Calculated properties

monoclinic RuRhO4 (P2_1/c) | SevenNet-l3i5 (machine-learned potential) | shear modulus (Hill average) 79.69 GPa | Young's modulus (Hill average) 215.9 GPa | Poisson's ratio (Hill average) 0.354
monoclinic Al6SbAs4P (Cm) | r2SCAN | shear modulus (Hill average) 42.39 GPa | Young's modulus (Hill average) 106.7 GPa | highest zone-centre vibration of the computed cell 404.0 cm⁻¹ | Poisson's ratio (Hill average) 0.259 | Vickers hardness (empirical estimate) 6.401 GPa | longitudinal speed of sound in a polycrystal 5.996 km/s
cubic ordered AlAs0.75P0.25 (P-43m) | GFN1-xTB (tight binding) | shear modulus (Hill average) 30.47 GPa | Young's modulus (Hill average) 79.69 GPa | highest zone-centre vibration of the computed cell 386.6 cm⁻¹ | energy of mixing from AlAs and AlP in the F-43m structure -20.06 meV/atom | Poisson's ratio (Hill average) 0.308 | Vickers hardness (empirical estimate) 4.600 GPa
cubic ordered Ba0.5Ca0.5SnO3 (Fm-3m) | rigid-ion Morse (force field) | shear modulus (Hill average) 93.44 GPa | Young's modulus (Hill average) 233.6 GPa | highest zone-centre vibration of the computed cell 874.1 cm⁻¹ | Poisson's ratio (Hill average) 0.250 | longitudinal speed of sound in a polycrystal 6.687 km/s | transverse speed of sound in a polycrystal 3.860 km/s
hexagonal ThHfPd6 (P6_3/mmc) | MACE-MPA-0 (machine-learned potential) | shear modulus (Hill average) 61.97 GPa | Young's modulus (Hill average) 165.2 GPa | elastic constant C11 264.9 GPa | elastic constant C12 128.8 GPa | elastic constant C13 115.6 GPa | elastic constant C33 239.8 GPa
tetragonal ordered Al0.5Ga0.5Sb (P-4m2) | r2SCAN | shear modulus (Hill average) 33.74 GPa | Young's modulus (Hill average) 84.09 GPa | energy of mixing from GaSb and AlSb in the F-43m structure 3.838 meV/atom | Poisson's ratio (Hill average) 0.246 | longitudinal speed of sound in a polycrystal 4.543 km/s | transverse speed of sound in a polycrystal 2.636 km/s
Mo2Se3Te (Pmc21) | PET-MAD-S 1.6+D3(BJ) (machine-learned potential) | shear modulus (Hill average) 34.39 GPa | Young's modulus (Hill average) 81.09 GPa | Poisson's ratio (Hill average) 0.179
monoclinic ordered YTa0.5Nb0.5O4 (P2) | MACE-MPA-0 (machine-learned potential) | shear modulus (Hill average) 61.57 GPa | Young's modulus (Hill average) 160.8 GPa | highest zone-centre vibration of the computed cell 766.2 cm⁻¹ | energy of mixing from YTaO4 and YNbO4 in the P2/c structure 0.511 meV/atom | Poisson's ratio (Hill average) 0.306 | longitudinal speed of sound in a polycrystal 5.907 km/s